DFT results

| Compound | Symmetry | System | Functional | Remark | Result | observed |
|---|---|---|---|---|---|---|
| YAs | Pm3̄m | in the unit cell of YSb | LDA | - | density of states within about 0.2 eV of the Fermi level 0.597 states/eV per atom | - |
| Ba₄Mg₃Li | P4/mmm | - | r²SCAN | - | elastic constant C33 22.93 GPa; elastic constant C44 13.93 GPa; Poisson's ratio (Hill average) 0.239 | - |
| Fr2HfH6 | P-3m1 | - | r²SCAN | - | volume 20.9 Å³/atom | - |
| OsIn2 | Fddd | - | HSE | - | theoretical smallest direct gap 1.244 eV | - |
| mawsonite (Cu₆Fe₂SnS₈) | - | - | GGA-PBEsol | not the ground state | formation energy -0.35 eV/atom | - |
| Ti₃Fe₃CN₅ | P3m1 | - | GGA-PBEsol | - | volume 8.7 Å³/atom | - |
| SrLa₂Ag₃Au₃ | P6̄2m | - | HSE | doubtful: it includes the strain energy of another functional's geometry | formation energy -0.54 eV/atom | - |
| Cd₂SeO | P4̄m2 | - | PBEsol+U | - | bulk modulus 69 GPa | - |
| Pb4Zn2Se3Te3 | C2/m | - | SevenNet-0 (machine-learned potential) | - | lowest optical phonon at the zone centre (negative if imaginary) -62.23 cm⁻¹ | - |
| Na3CrO4 | I-42m | - | LDA | doubtful: it includes the strain energy of another functional's geometry | formation energy -2.08 eV/atom | - |
| MnCo3Ga2 | P-3m1 | at 3 GPa | LDA | - | net magnetic moment 0.71 μB/atom | - |
| Mg2TiO4 | P-3m1 | on the lattice of Mg2SiO4 | HSE | - | theoretical smallest direct gap 6.158 eV | - |
| RhGe2 | Fm-3m | - | LDA | without LO-TO splitting | highest zone-center phonon frequency 190 cm-1 | - |
| VNbO5 | P4/nmm | +0.75% uniaxial strain along [100] | r2SCAN+rVV10 | doubtful | mean electron effective mass 1.55 m_e | - |
| CaSnSeO₆ | P312 | - | SevenNet-l3i5 (machine-learned potential) | - | elastic constant C44 35.65 GPa; Poisson's ratio (Hill average) 0.302; longitudinal speed of sound in a polycrystal 5.842 km/s; transverse speed of sound in a polycrystal 3.110 km/s; elastic Debye temperature 437.4 K | - |
| Sc₆MoO₁₂ | R3̄ | - | mBJ | doubtful | mean electron effective mass 5.94 m_e | - |
| Hf₄Ag₃PdCu₄ | Fmm2 | - | rev-vdW-DF2 | - | density of states within about 0.4 eV of the Fermi level 0.454 states/eV per atom | - |
| MgLa2NiIn | P4/mmm | - | HSE12s | - | density of states within about 0.2 eV of the Fermi level 0.635 states/eV per atom | - |
| TaW2Mo5 | I4/mmm | - | TPSS | - | density of states within about 0.4 eV of the Fermi level 0.490 states/eV per atom | - |
| SiSn | F-43m | +1.5% biaxial strain in the (111) plane | GGA-PBEsol | doubtful: differences from other cells or methods may come from unequal k-meshes, smearings or other settings | lowest optical phonon at the zone centre (negative if imaginary) 332.2 cm⁻¹ | - |
| NbAg₃ | P4/nmm | - | revTPSS | doubtful: it includes the strain energy of another functional's geometry | formation energy 0.06 eV/atom | - |
| Pb₂CdBeTe₄ | P3m1 | - | HSE | - | density 5.944 g/cm³; mean distance to the nearest neighbour 2.804 Å; lattice constant a 4.408 Å; lattice constant c 17.37 Å; mean distance from the Te site to its first shell of neighbours 2.913 Å | - |
| Sc₂Ti₆AsP₃ | Amm2 | - | PET-OMAD-S (machine-learned potential) | - | volume 15.5 Å³/atom | - |
| Ti₃VMo₄Pd₄ | P1̄ | - | HSE | - | density of states within about 0.4 eV of the Fermi level 0.473 states/eV per atom | - |
| MgSc₂ZrO₆ | R3 | - | DSH | - | theoretical band gap 7.40 eV | - |
| K₂Se₅ | C2/m | P = 4 GPa | GGA-PBEsol | - | volume 24.4 Å³/atom | - |
| SnPTe₃ | P2₁/m | - | HSE | - | density of states within about 0.2 eV of the Fermi level 0.322 states/eV per atom | - |
| Sc₂Bi₂Sb₂Te₉ | Cm | P = 4 GPa | r2SCAN+D3(BJ) | - | theoretical smallest direct gap 0.623 eV | - |
| FeCo₉Pd₂ | P3m1 | - | LDA | - | theoretical band gap 0.00 eV | - |
| TaNb₆ | I4/mmm | - | mBEEF | - | density of states within about 0.2 eV of the Fermi level 1.480 states/eV per atom | - |
| In6P3AsSb2 | P3m1 | -1% uniaxial strain along [0001] | OFR2 | - | volume 28.6 Å³/atom | - |
| W₂C | Pnma | - | AM05 | - | theoretical band gap 0.00 eV | W2C (orthorhombic, Pbcn): band gap = 0 eV (metallic, no gap) |